Calculated properties

Zn5S2SeTe2 (R3m), (11-20) surface, 6.0 Å film by r²SCAN -> calculated band gap 2.6 eV
ordered MoSe0.5Te1.5 (C2/m, monoclinic), sheet, 2L by HSE12 -> calculated band gap 1.6 eV
Pt3Se4Te2 (Cm, monoclinic), sheet, 2L by HSE06+D3(BJ) -> calculated band gap 0.5 eV
PtCu2Al (I-4m2), (100) surface, 5.6 Å film by r²SCAN -> calculated band gap 0.0 eV
FeRhCoGa (F-43m, cubic), (110) face, 4.1-Å-thick slab by GGA-PBEsol -> calculated band gap 0.0 eV
MgHf2S4 (C2/m, monoclinic), (001) face, 5.5-Å-thick slab by WC -> calculated band gap 0.0 eV
SrCu2Sn (R-3m, rhombohedral), (11-20) face, 4.4-Å-thick slab by HSE -> calculated band gap 0.4 eV
BiSb2GaTe6 (Cm, monoclinic), sheet, 3L by HSE06+D3 -> calculated band gap 0.8 eV
Au4Cu (I4/m), (100) surface, 12.8 Å film by HSE -> calculated band gap 0.0 eV
KIO2F2 (Pca2_1, orthorhombic), (100) face, 12.4-Å-thick slab by HSE -> calculated band gap 5.8 eV
TaMoSi (P-62m, hexagonal) by r²SCAN+SOC -> calculated band gap 0.0 eV
Mn8FeCoPt6 (Fmmm) by vdW-DF2 (remark: not the ground state) -> calculated band gap 0.0 eV